First-principles data

Within r2SCAN+rVV10, α-In2Se3-like monolayer Ga2S3 (at +1% biaxial strain, uniform polarization reversal at fixed lattice, starting with the fourfold metal below and sixfold above, s is the path length over all atoms) (remark: not checked against measurements) is found to have a height of the middle anion above the metals' mean at s = 0.31 Å of 0.32 Å, a height of the middle anion above the metals' mean at s = 0.6 Å of 0.29 Å, a height of the middle anion above the metals' mean at s = 0.91 Å of 0.24 Å, a height of the middle anion above the metals' mean at s = 1.2 Å of 0.19 Å, a height of the middle anion above the metals' mean at s = 1.52 Å of 0.12 Å and a height of the middle anion above the metals' mean at s = 1.81 Å of 0.06 Å.